When tetragonal Yb$_{4}$H$_{4}$Br$_{3}$Cl [No. 107] is calculated with DFT-PBEsol, the mean electron effective mass is 0.60 m_e.
We ran DFT (LDA) on RbK2H2F [I4/mmm] and found that its mean electron effective mass is 0.86 m_e.
We ran r2SCAN+D3(BJ) on Al3GaGe4Se4 [Pm] (remark: doubtful) and found that its mean electron effective mass is 0.20 m_e.
We ran DFT (r2SCAN) on tetragonal Cu$_{4}$ZrS$_{4}$ [No. 121] (remark: doubtful) and found that its mean electron effective mass is 0.81 m_e.
When tetragonal BeZnSn$_{2}$As$_{4}$ [No. 82] is calculated with vdW-DF3-opt2, the mean electron effective mass is 0.03 m_e.
When Cd₈SeSTe₆ [Pm, No. 6] is calculated with PBEsol+D3(BJ), the mean electron effective mass is 0.06 m_e.
When a 2D sheet of MnC₂O₆ [R3̄, No. 148] (1 ML) is calculated with DFT (r2SCAN) (remark: doubtful), the mean electron effective mass is 6.04 m_e.
When Al2SnI2Br4 [P1] is calculated with r2SCAN+D3(BJ), the mean electron effective mass is 1.02 m_e.
We ran PBEsol+D3(BJ) on orthorhombic BiGaO$_{3}$ [No. 62] and found that its mean electron effective mass is 0.63 m_e.
We ran hybrid DFT (HSE06) on BaYAgSSe2 [Cmcm] and found that its mean electron effective mass is 0.55 m_e.
When monoclinic Rb$_{2}$Na$_{2}$Cd$_{2}$TeSe$_{3}$ [No. 6] is calculated with DFT-PBEsol, the mean electron effective mass is 0.19 m_e.
When triclinic Pb$_{4}$Sn$_{2}$Mg$_{2}$Te$_{3}$S$_{5}$ [No. 1] is calculated with DFT-PBEsol (remark: doubtful), the mean electron effective mass is 0.27 m_e.